{"compound": "silicon (110) passivated with hydrogen except at the sites involved", "system": "reaction SiH2CH3* + H* → SiH2* + CH4(g) (elimination from an adsorbed fragment; the group's CH3 leaves with the other site's H) at two bonded surface atoms (Ge-SiH2CH3 and Ge-H), 1.25 nm² cell", "method": "RPBE//r2SCAN+rVV10", "remark": "not checked against measurements; the path's product lies well above the lowest", "energy of the separated products relative to the initial state [eV]": 1.26, "reaction energy (to the adsorbed products, before desorption) [eV]": 1.35, "gaseous product desorption energy [eV]": -0.09}